Calculated properties

Q: What does r2SCAN ΔSCF on r2SCAN+rVV10 geometries give for a Ta atom (in a molecule with no bond to the surface; bonded to 5 N) of intact adsorbed Ta(NMe2)5 on bare NiAl(110) surface (surface coverage 1.08 nm⁻²) (remark: not checked against measurements; less sure for a transition metal in a compound)?
A: The initial-state part of the Ta 4f7/2 shift (relative to Ta bonded to 5 N in gaseous Ta(NMe2)5, after adding the adsorbate-free surface's work function) is 0.79 eV.